DFT results

Task: estimate the a learned potential result for Si0.35Mg0.34Al0.25Ti0.06O0.969N0.377 glass.
Answer: density 2.869 g/cm³, number density 83.59 atoms/nm³ and mean coordination of the cations 4.369

Q: What does r2SCAN with HSE06's shift give for amorphous Ga24Ge14Se62 (remark: a learned potential made the glass)?
A: The refractive index at 1550 nm is 2.575.